Calculated properties

According to r²SCAN+rVV10, CsNiAl2Si in #129 has a net magnetization of 0.00 μB per atom.

According to HSE06, CsIr(SO4)2 in #12 has a calculated E_gap with SO coupling of 3.71 eV and an energy above the convex hull of competing phases of -28 meV per atom.

According to r²SCAN+rVV10, Sc5Se5S3 in #4 has a mean atomic volume of 23.3 Å^3/atom.

At the r2SCAN level, Si4O7 in C2/c shows a net magnetization of 0.00 μB per atom.

At the r2SCAN level, Ti17S18 in #5 shows a shear modulus of elasticity of 94 GPa and a Young's modulus E of 229 GPa.

According to r2SCAN, HfZr2O6 in #14 has a mean atomic volume of 11.7 Å^3/atom.

According to r²SCAN+rVV10, BaScSi in #129 has a mass per unit volume of 4.03 g cm⁻³, an energy above the convex hull of competing phases of 47 meV per atom, a cohesive energy of 4.34 eV/atom and a density of states at the Fermi level of 0.44 per eV per atom.

At the r²SCAN+rVV10 level, SbTe2F6 in P-1 shows a mass per unit volume of 4.90 g cm⁻³, an energy above the convex hull of competing phases of 54 meV per atom and a cohesive energy of 3.47 eV/atom.

According to r2SCAN, a neutral Zr vacancy in LiScHf4Zr15O39 in P1 (Zr-rich) has a formation enthalpy of 1.40 eV.

According to r2SCAN, Pd2PtB in #20 has a bulk modulus B of 202 GPa.

At the r2SCAN level, the (001) surface of LiAg3Ta4O12 in Pm shows a surface energy γ of 1.09 J/m².

According to r²SCANh, Ag15Pd2Ir15S32 in Pm has a mean atomic volume of 19.5 Å^3/atom.